Crystal & Space group & Method & Remark & Result \\
\hline
LiBiCl$_6$ & P312, #149 & PET-MAD-S 1.6 (machine-learned potential) & - & formation energy from the elements -0.98 eV per atom \\
NaGaIn$_2$Br$_6$ & R-3, #148 & r²SCAN & without LO-TO splitting & maximum zone-center phonon frequency (no LO-TO splitting) 179 cm-1 \\